First-principles data

Within harmonic transition-state theory on RPBE//rev-vdW-DF2, the reaction Ru(chd)(CO)3* → Ru(CO)3* + chd* on Ru(10-15) precovered with 5.9 O per nm² (1.69 nm² cell, chd: 1,3-cyclohexadiene) (remark: the barrier may be far too high, as the path may not begin at the reactant's lowest pose; the layer rearranges into a higher form than its reference, and a lower one may exist; the search may have missed a lower arrangement of the layer; DFT didn't follow the whole path; may be too fast, as any rise to the separated fragments isn't counted) is found to have a base-10 logarithm of the reaction probability per incident gas molecule at 300 °C, if not blocked by the layer of -19.2.

the reaction Ir(CH2CHCHCH2)(Cp)* → Ir(cyclo[CCHCHCHCH])(CH2CHCHCH2)* + H* on Ir(111) precovered with 1.9 (Cp) per nm² (surface cell area 1.61 nm²) was studied in harmonic transition-state theory on RPBE//rev-vdW-DF2 (remark: the layer has a lower arrangement that the search missed; any barrier to entering the layer is left out; may be too fast, as any rise to the separated fragments isn't counted), where its base-10 logarithm of the reaction probability per incident gas molecule at 300 °C, if not blocked by the layer equals -14.7.